First-principles data

We ran PBEsol + non-self-consistent spin-orbit coupling on rescaled r2SCAN geometries on a freestanding 1.37 nm (111) film of cubic Mo [Im-3m] (15 atomic layers, 300 K, current along [10-1]) (remark: not checked against measurements) and found that its ballistic conductance divided by width (Gb/W) is 8.81 G₀/nm, its Sharvin conductance per unit cross section GSh/A is 0.504 ×10¹⁵ S/m², its Sharvin conductance per unit area relative to the bulk value is 0.412 and its σ/σ_bulk (same constant τ) is 0.134. When a freestanding 1.11 nm (111) film of cubic Ir [Fm-3m] (5 atomic layers, with 7.8 F atoms/nm² adsorbed in an ordered layer on the top face, 300 K, current along [1-21]) is calculated with RPBE on rescaled r2SCAN geometries (remark: not checked against measurements), the width-normalised ballistic conductance for a chemical potential shift of -0.2 eV is 21.4 G₀/nm, the width-normalised ballistic conductance for a chemical potential shift of -0.1 eV is 22.7 G₀/nm, the width-normalised ballistic conductance for a chemical potential shift of +0.1 eV is 19.9 G₀/nm and the width-normalised ballistic conductance for a chemical potential shift of +0.2 eV is 20.7 G₀/nm. When a free-standing 0.41 nm thick (010) film of TiSi2 [Fddd] (with a the shortest axis and c the longest, 6 atomic layers, both faces Si-terminated and cut 0.72 Å above the next Ti layer, 300 K, current along [100]) is calculated with PBEsol on rescaled r2SCAN geometries (remark: not checked against measurements; partly reconstructed from the ideal cut; very sensitive to the Fermi level), the ballistic conductance divided by width (Gb/W) is 1.22 G₀/nm, the Sharvin conductance per unit cross section GSh/A is 0.231 ×10¹⁵ S/m², the Sharvin conductance per unit area relative to the bulk value is 0.343 and the σ/σ_bulk (same constant τ) is 0.109. We ran RPBE on rescaled r2SCAN geometries on a freestanding 0.7 nm (10-10) film of hexagonal Ru [P6_3/mmc] (6 atomic layers, both faces Ru-terminated and cut 0.78 Å above the next layer, with 8.7 F atoms/nm² adsorbed in an ordered layer on the top face, 300 K, current along [1-210]) (remark: not checked against measurements; functionals differ widely on its moments) and found that its ballistic conductance divided by width (Gb/W) is 12.6 G₀/nm, its Sharvin conductance per unit cross section GSh/A is 1.37 ×10¹⁵ S/m², its Sharvin conductance per unit area relative to the bulk value is 0.954, its σ/σ_bulk (same constant τ) is 0.635, its G↑/(G↑ + G↓) in the ballistic limit (↑ = majority spin) is 50 % and its ballistic conductance normalised by that of the bare film for the same transport direction is 0.785. We ran RPBE on rescaled r2SCAN geometries on a free-standing 1.84 nm thick (111) film of CoSi2 [Fm-3m] (18 atomic layers, both faces Si-terminated and cut 0.77 Å above the next Co layer, with 8.2 H atoms/nm² adsorbed in an ordered layer on the top face, 300 K, current along [1-21]) (remark: not checked against measurements) and found that its width-normalised ballistic conductance for a chemical potential shift of -0.2 eV is 17.5 G₀/nm, its width-normalised ballistic conductance for a chemical potential shift of -0.1 eV is 16.0 G₀/nm, its width-normalised ballistic conductance for a chemical potential shift of +0.1 eV is 15.3 G₀/nm and its width-normalised ballistic conductance for a chemical potential shift of +0.2 eV is 14.2 G₀/nm. We ran RPBE on rescaled r2SCAN geometries on a freestanding 0.44 nm (100) film of cubic CoSi [P2_13] (8 atomic layers, both faces Co/Si-terminated and cut 0.87 Å above the next Co/Si layer, 300 K, current along the less conductive in-plane <100> axis) (remark: not checked against measurements; the relaxation wasn't fully converged; functionals differ widely on its moments; a lower magnetic state may have been missed) and found that its width-normalised ballistic conductance for a chemical potential shift of -0.2 eV is 3.23 G₀/nm, its width-normalised ballistic conductance for a chemical potential shift of -0.1 eV is 2.34 G₀/nm, its width-normalised ballistic conductance for a chemical potential shift of +0.1 eV is 2.16 G₀/nm and its width-normalised ballistic conductance for a chemical potential shift of +0.2 eV is 4.06 G₀/nm. When a freestanding 0.2 nm (0001) film of hexagonal Co [P6_3/mmc] (1 atomic layer, 300 K, current along [1-100]) is calculated with RPBE on rescaled PBEsol geometries (remark: not checked against measurements), the width-normalised ballistic conductance for a chemical potential shift of -0.2 eV is 7.09 G₀/nm, the width-normalised ballistic conductance for a chemical potential shift of -0.1 eV is 7.30 G₀/nm, the width-normalised ballistic conductance for a chemical potential shift of +0.1 eV is 8.05 G₀/nm and the width-normalised ballistic conductance for a chemical potential shift of +0.2 eV is 7.97 G₀/nm. When a free-standing 0.72 nm thick (110) film of Al3Sc [Pm-3m] (5 atomic layers, both faces Al-terminated, with 4.2 Cl atoms/nm² adsorbed in an ordered layer on the top face, 300 K, current along [001]) is calculated with RPBE on rescaled r2SCAN geometries (remark: not checked against measurements), the ballistic conductance divided by width (Gb/W) is 5.99 G₀/nm, the Sharvin conductance per unit cross section GSh/A is 0.635 ×10¹⁵ S/m², the Sharvin conductance per unit area relative to the bulk value is 1.11, the σ/σ_bulk (same constant τ) is 0.814 and the ballistic conductance normalised by that of the bare film for the same transport direction is 0.819.